ordered In0.5Ga0.5P [P3m1], Pb dopant on an In site (site 1 of 2), substituted fraction x = 1/8 by PBEsol (remark: doubtful) -> ΔE_sub 1.44 eV
alpha-Ga2O3, In dopant on a Ga site, substituted fraction x = 1/16 by PBEsol (remark: doubtful: it includes the strain energy of another functional's geometry) -> ΔE_sub 1.12 eV
NiTiSi2 [P4/mmm], Zr dopant on a Ti site, substituted fraction x = 1/8 by PBE (remark: doubtful: it includes the strain energy of another functional's geometry) -> ΔE_sub 0.24 eV
1T-TiS2 [P-3m1], Ta substituting for Ti, 1 in 9 by PET-MAD-S 1.6 (machine-learned potential) (remark: doubtful: it includes the strain energy of another functional's geometry) -> ΔE_sub 0.65 eV